In experiments on ZnS (zincblende, F-43m), the electron affinity is 3.9 eV. DFT-PBE predicts that a (11-20)-oriented 4H-zinc sulfide surface (9.5 Å slab) has an E_vac − E_CBM of 3.16 eV.
HSE06+D3(BJ) gives the (11-20) surface of MgZnO2 (P3m1) (9.9 Å film) an E_vac − E_CBM of 3.23 eV.
MS2 gives a sheet of SnSSe (P63mc) (4 layers) (remark: doubtful) an E_vac − E_CBM of 5.86 eV.
SCAN gives the (11-20) surface of Cd2SSe (P3m1) (8.4 Å film) an E_vac − E_CBM of 4.14 eV.
LDA+SOC predicts that a (11-20)-oriented ordered GaP0.5As0.5 surface (P3m1, No. 156) (3.9 Å slab) has an E_vac − E_CBM of 4.05 eV.
DFT-PBEsol gives the (100) surface of LiInO2 (I41/amd) (6.5 Å film) an E_vac − E_CBM of 3.64 eV.
HSE06@PBE gives a (100)-oriented ordered Ge0.5Si0.5O2 surface (Pmn21, No. 31) (4.2 Å slab) an E_vac − E_CBM of 6.64 eV.
r²SCAN+D3(BJ) predicts that a neutral sulfur-on-tungsten antisite defect (next to 5 S and 1 Se) in a sheet of W2MoS5Se (calculated in a cell of 27 atoms) (remark: doubtful) has an E_vac − E_CBM of 4.95 eV.